DFT results

* tetragonal (P42/nmc) ZrO2 with Co on 6.25% of the cation sites and compensating vacancies on 3.12% of the O sites, stress-free, one quasi-random Zr30Co2O62 cell: r²SCAN (remark: not checked against measurements) smallest of the three pseudocubic lattice parameters 5.090 Å, intermediate edge length of the pseudocubic cell 5.095 Å, longest pseudocubic lattice parameter 5.188 Å
* tetragonal (P42/nmc) ZrO2 with Ba on 3.12% of the cation sites and compensating vacancies on 1.56% of the O sites, clamped to the polar phase's (111) plane at +3% biaxial strain, in its own lowest orientation, one quasi-random Zr31BaO63 cell: GGA-PBEsol (remark: not checked against measurements; the tetragonal cell is distorted, and is tetragonal only on average) smallest of the three pseudocubic lattice parameters 5.156 Å, intermediate edge length of the pseudocubic cell 5.172 Å, longest pseudocubic lattice parameter 5.237 Å